- BaMg2Rh2 (space group I4/mmm): DFT (r2SCAN) mean atomic volume 22 Å3/atom